Simulation summary

Formula & System & Theory & Remark & Result \\
\hline
hydroxylated rutile SnO2(110) with 4.7 terminal and 4.7 bridging OH per nm² & surface Sn atom (bonded to 5 O, and to O of the adsorbate; 2.0 Å below the adsorbate-free surface's top heavy atom) beside the adsorbed product of the step OH* + MeSO3H → O3SMe* + H2O, adsorbate coverage of 0.78 per nm² & PBEsol ΔSCF on r2SCAN+rVV10 geometries & its lab check passed, but had no case like this; the product may have lower forms & core-level Sn 3d5/2 binding-energy shift (relative to the substrate's own line) 0.33 eV \\
hydroxylated α-Al2O3(0001), with 15.3 bridging OH per nm² & Sn atom (bonded to 2 Cl, and to O of the surface) of intact adsorbed SnCl2, coverage 0.73 per nm² & HSE06 ΔSCF on r2SCAN+rVV10 geometries & not checked against measurements & core-level Sn 3d5/2 binding-energy shift (relative to Sn bonded to 2 Cl in gaseous SnCl2) -3.35 eV \\